Simulation summary

Task: estimate the PBE result for Al10As2Sb5P3 (space group Pm) (remark: doubtful: it includes the strain energy of another functional's geometry).
Answer: energy of mixing from Al5AsSb4 and Al5AsP4 in the R3m structure 34.45 meV/atom